Within HSE06 ΔSCF on r2SCAN geometries, a Ga atom (neighbours O at 1.85, 1.88 and 1.88 Å; H at 1.55 Å; nearest metal Zn at 3.09 Å; 1.55 Å from the defect) at an O vacancy holding one H (charge -1; as H on metal; the missing O was bonded to 1 Ga and 2 Zn; nearest metals Ga at 1.6 Å, Zn at 2.4 Å, Zn at 2.8 Å, Zn at 3.3 Å and Ga at 3.3 Å) in low-density amorphous structure of InGaZnO4 at 5.53 grams per cubic centimetre (remark: not checked against measurements; a learned potential made the glass; metals trap two of the electrons, and in HSE06 such forms are almost never as stable as charge +1; without the cell's charged background, about 0.2 eV higher per unit of positive charge) is found to have a core-electron binding energy shift ΔCEBE of Ga 2p from the Ga mean in the defect-free film of 0.13 eV.
Within r2SCAN ΔSCF, a Ga atom (neighbours O at 1.88, 1.91, 1.97 and 2.35 Å; H at 1.54 Å; nearest metal Ga at 3.08 Å; 1.54 Å from the defect) at an O vacancy holding one H (charge -1; as H on metal; the missing O was bonded to 3 Ga; nearest metals Ga at 1.7 Å, Ga at 1.9 Å, Ga at 2.3 Å, Ga at 3.4 Å and Ga at 3.6 Å) in amorphous-phase Ga2O3 (remark: not checked against measurements; a learned potential made the glass; metals trap two of the electrons, and in HSE06 such forms are almost never as stable as charge +1; without the cell's charged background, about 0.2 eV higher per unit of positive charge) is found to have a core-electron binding energy shift ΔCEBE of Ga 2p from the Ga mean in the defect-free film of -0.06 eV.